Calculated properties

According to rev-vdW-DF2, NH3* on NH-precovered Ir(211), 9.1 NH nm⁻² (A = 1.09 nm²) (remark: this method missed its lab check on clean surfaces) has an adsorption energy (negative if bound) of -0.91 eV and a change in adsorption energy from the clean surface (positive if weaker) of 0.55 eV.